| Crystal | Space group | Functional | Result |
|---|---|---|---|
| Ta2WMoP4 | Cm, no. 8 | MACE-MPA-0 (machine-learned potential) | enthalpy of formation -0.68 eV/atom |
| NaAg3Li4Se4 | P-43m | PET-OMat-S (machine-learned potential) | G_H 12.60 GPa; aggregate Young's modulus Y (VRH) 34.22 GPa; largest normal-mode wavenumber at the simulation cell's Brillouin-zone center 289.3 1/cm; excess enthalpy over a mechanical mixture of F-43m NaLiSe and F-43m AgLiSe 4.154 meV per atom |